MoTe$_{2}$, 2D slab, +1.5% in-plane uniaxial strain perpendicular to the shortest lattice vector, other dimensions fixed
functional: DFT-PBEsol
calculated VBM–CBM gap: 0.00 eV

Pb3CdSeTe3 (space group Amm2)
functional: GFN1-xTB (tight binding)
bulk elastic modulus: 74 GPa

GaAl$_{2}$In$_{3}$P$_{3}$As$_{3}$ (space group Cm)
functional: PBE+D3
calculated VBM–CBM gap: 1.03 eV

Ta$_{2}$Fe$_{4}$O$_{9}$ (space group P1)
functional: PBE+U
magnetic moment: 0.00 μ_B/atom